With LDA on r2SCAN+rVV10 geometries, we obtain for a free-standing (110) film of 5 cation layers cut from polar orthorhombic (Pmn21) HfO2 (indexed on a 3.4 × 5.1 × 3.8 Å cell, with 1 HF taken up on each face per 47 Å² cell) (remark: not checked against measurements; sensitive to the arrangement of H) a magnitude of the difference between its faces' vacuum levels of 0.00 eV.

Calculations on a freestanding ZrO$_{2}$ membrane with (001) faces and 6 cation layers, derived from the tetragonal P42/nmc polymorph (Miller indices referred to a 3.6 × 3.6 × 5.2 Å cell, 2 H$_{2}$O adsorbed per 26 Å² surface cell on each side) with r2SCAN on r2SCAN+rVV10 geometries (remark: not checked against measurements; the film left that phase as it relaxed, and what it became depends on the search; sensitive to the arrangement of H) yield a magnitude of the difference between its faces' vacuum levels of 0.00 eV.

Calculations on a free-standing (111) film of 5 cation layers cut from monoclinic (P21/c) Hf0.5Zr0.5O2 (Hf and Zr in alternate planes, with 2 × (O replaced by NH) on each face per 49 Å² cell) with LDA on r2SCAN+rVV10 geometries (remark: not checked against measurements; sensitive to the arrangement of H) yield a magnitude of the difference between its faces' vacuum levels of 0.02 eV.